cubic CsSnBr3 in Pm-3m
functional: LAK
volume per atom: 40.6 Å³ per atom

Hf2NbO6 in P-3m1, -1.5% uniaxial strain along [1-100]
functional: PET-OMAD-S (machine-learned potential)
volume per atom: 10.4 Å³ per atom

Sc2Cr5C4 in No. 55
functional: DFT-PBE
volume per atom: 9.9 Å³ per atom

CdZnS2 in P3m1
functional: DFT (LDA)
volume per atom: 21.0 Å³ per atom

MnNiAsBr in No. 156, pressurized to 8 GPa
functional: PET-OMat-S (machine-learned potential)
volume per atom: 15.3 Å³ per atom

Bi2FeAlO6 in No. 146, -1.5% uniaxial strain parallel to [0001]
functional: MACE-MPA-0 (machine-learned potential)
remark: not the ground state
volume per atom: 12.2 Å³ per atom

Cd3InAlO6 in R3m, at 10 GPa
functional: PET-OMat-S (machine-learned potential)
volume per atom: 13.6 Å³ per atom

RuPdNi2Ge4 in No. 6, (001) biaxial strain, ε = -1.5%
functional: DFT-PBEsol
volume per atom: 14.0 Å³ per atom